{"compound": "orthorhombic CaPtBi", "space_group": "Pnma, #62", "method": "DFT (r2SCAN)", "⟨ε_2^inter⟩ (800–2500 nm)": 17}
{"compound": "HfNb5C4", "space_group": "C2/m", "method": "DFT (r2SCAN)", "⟨ε_2^inter⟩ (800–2500 nm)": 33}
{"compound": "monoclinic LaHfAuAs3", "space_group": "P2_1/m, #11", "method": "DFT (r2SCAN)", "⟨ε_2^inter⟩ (800–2500 nm)": 17}
{"compound": "tetragonal Nb2Co2Ga", "space_group": "P4/mbm, #127", "method": "DFT (r2SCAN)", "⟨ε_2^inter⟩ (800–2500 nm)": 43}
{"compound": "BaBi3", "space_group": "C2/m", "method": "r²SCAN+rVV10", "⟨ε_2^inter⟩ (800–2500 nm)": 15}
{"compound": "hexagonal SnTa3S8", "space_group": "P6_3mc, #186", "method": "DFT (r2SCAN)", "⟨ε_2^inter⟩ (800–2500 nm)": 14}
{"compound": "tetragonal Y4ZrP5", "space_group": "I4/mmm, #139", "method": "DFT (r2SCAN)", "⟨ε_2^inter⟩ (800–2500 nm)": 6.1}
{"compound": "BaAgIn2Ge", "space_group": "Imm2", "method": "DFT (r2SCAN)", "⟨ε_2^inter⟩ (800–2500 nm)": 25}
{"compound": "tetragonal IrPdSn4", "space_group": "P4/mmm, #123", "method": "DFT (r2SCAN)", "⟨ε_2^inter⟩ (800–2500 nm)": 26}
{"compound": "LaZn2Ga2", "space_group": "P4/nmm", "method": "DFT (r2SCAN)", "⟨ε_2^inter⟩ (800–2500 nm)": 28}
{"compound": "orthorhombic Sc4BS3", "space_group": "Cmmm, #65", "method": "DFT (r2SCAN)", "⟨ε_2^inter⟩ (800–2500 nm)": 8.8}
{"compound": "orthorhombic PdRhIrS4", "space_group": "Imma, #74", "method": "DFT (r2SCAN)", "⟨ε_2^inter⟩ (800–2500 nm)": 13}
{"compound": "SrPtBi", "space_group": "Pnma", "method": "r²SCAN+rVV10", "⟨ε_2^inter⟩ (800–2500 nm)": 16}
{"compound": "tetragonal Sc3Rh2Zn", "space_group": "P4/mmm, #123", "method": "DFT (r2SCAN)", "⟨ε_2^inter⟩ (800–2500 nm)": 28}
{"compound": "tetragonal IrZnGa4", "space_group": "I4/mcm, #140", "method": "DFT (r2SCAN)", "⟨ε_2^inter⟩ (800–2500 nm)": 44}
{"compound": "tetragonal CaAuAl6", "space_group": "P4/mmm, #123", "method": "DFT (r2SCAN)", "⟨ε_2^inter⟩ (800–2500 nm)": 30}
{"compound": "hexagonal NbPd3", "space_group": "P6_3/mmc, #194", "method": "DFT (r2SCAN)", "⟨ε_2^inter⟩ (800–2500 nm)": 26}
{"compound": "La2Ni3PtP4", "space_group": "P-4m2", "method": "DFT (r2SCAN)", "⟨ε_2^inter⟩ (800–2500 nm)": 29}
{"compound": "tetragonal LaZrCo", "space_group": "P4/nmm, #129", "method": "DFT (r2SCAN)", "⟨ε_2^inter⟩ (800–2500 nm)": 25}
{"compound": "tetragonal Zr2Al", "space_group": "I4/mcm, #140", "method": "DFT (r2SCAN)", "⟨ε_2^inter⟩ (800–2500 nm)": 31}
{"compound": "SrAg4F12", "space_group": "Im-3m", "method": "DFT (r2SCAN)", "⟨ε_2^inter⟩ (800–2500 nm)": 9.1}
{"compound": "BaPtSn2", "space_group": "R-3m", "method": "DFT (r2SCAN)", "⟨ε_2^inter⟩ (800–2500 nm)": 16}
{"compound": "Ba2PdBi3", "space_group": "Pmm2", "method": "r²SCAN+rVV10", "⟨ε_2^inter⟩ (800–2500 nm)": 18}
{"compound": "triclinic Mg2Pd6BAs", "space_group": "P-1, #2", "method": "DFT (r2SCAN)", "⟨ε_2^inter⟩ (800–2500 nm)": 33}
{"compound": "orthorhombic BaRuSb2", "space_group": "Cmcm, #63", "method": "r²SCAN+rVV10", "⟨ε_2^inter⟩ (800–2500 nm)": 23}
{"compound": "orthorhombic La4SbNSe2", "space_group": "Cmcm, #63", "method": "r²SCAN+rVV10", "⟨ε_2^inter⟩ (800–2500 nm)": 10}
{"compound": "tetragonal SrNb2Ir2", "space_group": "I4/mmm, #139", "method": "DFT (r2SCAN)", "⟨ε_2^inter⟩ (800–2500 nm)": 28}
{"compound": "Cu6Au5Ge", "space_group": "Immm", "method": "DFT (r2SCAN)", "⟨ε_2^inter⟩ (800–2500 nm)": 48}
{"compound": "hexagonal V4SnGeC2", "space_group": "P-6m2, #187", "method": "DFT (r2SCAN)", "⟨ε_2^inter⟩ (800–2500 nm)": 41}
{"compound": "W2Ni3Si", "space_group": "P63/mmc", "method": "DFT (r2SCAN)", "⟨ε_2^inter⟩ (800–2500 nm)": 49}
{"compound": "monoclinic Zr2RuIn", "space_group": "P2/m, #10", "method": "DFT (r2SCAN)", "⟨ε_2^inter⟩ (800–2500 nm)": 32}
{"compound": "TlCu2MnS4", "space_group": "I-42m", "method": "DFT (r2SCAN)", "⟨ε_2^inter⟩ (800–2500 nm)": 6.8}